Simulation summary

| Crystal | Space group | Case | Theory | Result | expt. |
|---|---|---|---|---|---|
| ScYAl$_2$O$_6$ | I-42m | - | SevenNet-0+D3(BJ) (machine-learned potential) | average volume per atom 9.8 A^3/atom | - |
| cubic antiperovskite MgCNi$_3$ | - | -0.8% biaxial strain in the (001) plane | DFT (PBE) | calculated energy band gap 0.00 eV | unstrained MgCNi3 (perovskite, Pm-3m): band gap = 0 eV (a metal, no gap) |